First-principles data

La2RuVO6 in P4/mmm, at a pressure of 2.5 GPa / WC / spin polarization P close to the Fermi level 62.50 %
BaTiO3 in Pm-3m, with the lattice vectors of SrTiO3 / DFT-HSE06 / computed energy gap 3.4 eV [observed: unstrained BaTiO3 (Pm-3m): band gap 3.41 eV (thermal gap from high-temperature equilibrium conductivity (above 600 C), conductivity minimum vs PO2)]